DFT results

gas-phase ScBr₃ + SiF₂ → Sc(SiBrF₂)Br₂ insertion intermediate, singlet state, after bond formation but before bond cleavage by ωB97X-D3(BJ) => Sc-Br internuclear distance for the bond broken in going from reactants to products 2.59 Å, Mayer bond order for the scandium–bromine bond that undergoes cleavage in the reaction 0.62, Sc-Si bond distance (bond that forms during the reaction) 2.94 Å, MBO of the Sc–Si bond that forms in the reaction 0.05, Si-Br bond distance (bond that forms during the reaction) 2.55 Å, MBO of the Si–Br bond that forms in the reaction 0.64